First-principles data

formula; symmetry; functional; result; expt.
tetragonal SiB4O8; I-4; DFT (r2SCAN); "ρ_calc 1.89 g/cc; energy above the convex hull of competing phases 51 meV atom⁻¹; E_coh per atom 6.62 eV per atom"; -
Ti3P-type Nb3Si; P42/n; DFT (r2SCAN); "ρ_calc 7.49 g/cc; energy above the convex hull of competing phases 11 meV atom⁻¹; E_coh per atom 6.47 eV per atom; total density of states (TDOS) at EF 0.60 per eV per atom"; density = 7.53 g/cm³ (Ti3P type)
4H-ZnS; P63mc; DFT (r2SCAN); "ρ_calc 4.13 g/cc; energy above the convex hull of competing phases -598 meV atom⁻¹; E_coh per atom 3.19 eV per atom"; ZnS (phase not stated): density = 4100 kg/m³ (Ag-activated scintillator), cohesive energy = 615.51 kJ/mol (standard enthalpy of atomisation at 298 K)
orthorhombic PbO (lead(II) oxide); Ibam; DFT (r2SCAN); "ρ_calc 8.95 g/cc; energy above the convex hull of competing phases 14 meV atom⁻¹; E_coh per atom 4.06 eV per atom"; "PbO (phase not stated): density = 9.53 g/cm³ (specific gravity; yellow lead oxide, sold as litharge), cohesive energy = 661.5 kJ/mol, or 3.428 eV per atom (standard enthalpy of atomisation at 298 K)"
monoclinic KBaCu2Sb2; P21/c; r²SCAN+rVV10; "ρ_calc 5.28 g/cc; energy above the convex hull of competing phases 52 meV atom⁻¹; E_coh per atom 3.39 eV per atom; total density of states (TDOS) at EF 0.22 per eV per atom"; -
elpasolite Cs2NaLaF6; Fm-3m; DFT (r2SCAN); "ρ_calc 4.55 g/cc; E_coh per atom 4.70 eV per atom"; -
trigonal Y2O2Te (yttrium oxytelluride); P-3m1; DFT (r2SCAN); "ρ_calc 5.89 g/cc; energy above the convex hull of competing phases 88 meV atom⁻¹; E_coh per atom 6.41 eV per atom"; -
orthorhombic Zr2NbC2N; Immm; DFT-PBEsol; "ρ_calc 7.32 g/cc; energy above the convex hull of competing phases 60 meV atom⁻¹; total density of states (TDOS) at EF 0.29 per eV per atom"; -
rhombohedral NaMgPdAgSb2; R3m; r²SCAN+rVV10; "ρ_calc 6.29 g/cc; energy above the convex hull of competing phases 84 meV atom⁻¹; E_coh per atom 3.09 eV per atom; total density of states (TDOS) at EF 0.46 per eV per atom"; -
Ag2GeCl6; P-31m; r²SCAN+rVV10; "ρ_calc 4.20 g/cc; energy above the convex hull of competing phases 126 meV atom⁻¹; E_coh per atom 2.84 eV per atom"; -
cubic IrSbTe; P213; DFT (r2SCAN); "ρ_calc 10.95 g/cc; energy above the convex hull of competing phases -89 meV atom⁻¹; E_coh per atom 4.45 eV per atom"; density = 11.2 g/cm³ (pyrite type, 298 K, ordered, X-ray density)
CaSiAs2; I-42d; DFT (r2SCAN); "ρ_calc 3.75 g/cc; E_coh per atom 3.82 eV per atom"; -
PaMnGe; C2/m; DFT (r2SCAN); "ρ_calc 11.05 g/cc; energy above the convex hull of competing phases 29 meV atom⁻¹; E_coh per atom 4.87 eV per atom; total density of states (TDOS) at EF 0.39 per eV per atom"; -
tetragonal Mg2GeO4 (magnesium orthogermanate); I-42d; DFT (r2SCAN); "ρ_calc 3.63 g/cc; energy above the convex hull of competing phases 74 meV atom⁻¹; E_coh per atom 5.16 eV per atom"; Mg2GeO4 (olivine, Pnma): density = 4.04 g/cm³
monoclinic Ni3Pt7; C2/m; DFT (r2SCAN); "ρ_calc 18.15 g/cc; energy above the convex hull of competing phases 22 meV atom⁻¹; E_coh per atom 5.47 eV per atom; total density of states (TDOS) at EF 0.99 per eV per atom"; -
trigonal Ge4Te5; P-3m1; DFT (r2SCAN); "ρ_calc 5.88 g/cc; energy above the convex hull of competing phases 36 meV atom⁻¹; E_coh per atom 3.01 eV per atom; total density of states (TDOS) at EF 0.35 per eV per atom"; -
Fe5O6; Cmc21; r²SCAN+U; "ρ_calc 5.55 g/cc; energy above the convex hull of competing phases 59 meV atom⁻¹"; -
SrNiH3; Pm-3m; DFT (r2SCAN); "ρ_calc 5.08 g/cc; energy above the convex hull of competing phases 27 meV atom⁻¹; E_coh per atom 3.14 eV per atom; total density of states (TDOS) at EF 0.18 per eV per atom"; -
BaAs; P-62m; r²SCAN+rVV10; "ρ_calc 4.93 g/cc; energy above the convex hull of competing phases 1 meV atom⁻¹; E_coh per atom 3.95 eV per atom"; -
tetragonal Sn2Ge; I41/amd; DFT (r2SCAN); "ρ_calc 5.54 g/cc; energy above the convex hull of competing phases 46 meV atom⁻¹; E_coh per atom 3.42 eV per atom; total density of states (TDOS) at EF 0.04 per eV per atom"; -
monoclinic Pb2MgMnS2Br4; P21/c; r²SCAN+U+rVV10; ρ_calc 5.57 g/cc; -
orthorhombic TlNbSe3; Cmc21; r²SCAN+rVV10; "ρ_calc 6.95 g/cc; energy above the convex hull of competing phases 51 meV atom⁻¹; E_coh per atom 4.17 eV per atom"; -
orthorhombic LaGaGeO5; Pbam; DFT (r2SCAN); "ρ_calc 6.28 g/cc; energy above the convex hull of competing phases 21 meV atom⁻¹; E_coh per atom 5.67 eV per atom"; -
alpha-diplatinum silicide; -; DFT (r2SCAN); "ρ_calc 14.99 g/cc; energy above the convex hull of competing phases -73 meV atom⁻¹; E_coh per atom 6.11 eV per atom; total density of states (TDOS) at EF 0.23 per eV per atom"; density = 15.196 g/cm³ (α, ZrH2 type, at 34 at.% Si, X-ray density)
orthorhombic Sc3MnC4; Immm; DFT (r2SCAN); "ρ_calc 4.33 g/cc; E_coh per atom 6.28 eV per atom; total density of states (TDOS) at EF 0.245 per eV per atom"; -
rhombohedral TiNbN2; R-3m; DFT (r2SCAN); "ρ_calc 6.94 g/cc; energy above the convex hull of competing phases 98 meV atom⁻¹; E_coh per atom 6.71 eV per atom; total density of states (TDOS) at EF 0.41 per eV per atom"; -
orthorhombic Cu3NiPd2O6; Pmna; DFT (r2SCAN); "ρ_calc 6.97 g/cc; E_coh per atom 4.25 eV per atom"; -
Mg8Ni3O12; P3112; r²SCAN+U; "ρ_calc 4.28 g/cc; energy above the convex hull of competing phases 67 meV atom⁻¹"; -
hexagonal Sc2VMoC4; P63/mmc; DFT (r2SCAN); "ρ_calc 5.43 g/cc; E_coh per atom 6.66 eV per atom; total density of states (TDOS) at EF 0.394 per eV per atom"; -
monoclinic LiCaN; P21/c; DFT (r2SCAN); "ρ_calc 2.41 g/cc; energy above the convex hull of competing phases 31 meV atom⁻¹; E_coh per atom 3.56 eV per atom"; -
hexagonal VTc6Ge; P-6m2; DFT (r2SCAN); "ρ_calc 10.50 g/cc; energy above the convex hull of competing phases 212 meV atom⁻¹; E_coh per atom 5.73 eV per atom; total density of states (TDOS) at EF 1.10 per eV per atom"; -
BiScTe3; C2/c; r²SCAN+D4; "ρ_calc 6.19 g/cc; energy above the convex hull of competing phases 38 meV atom⁻¹"; -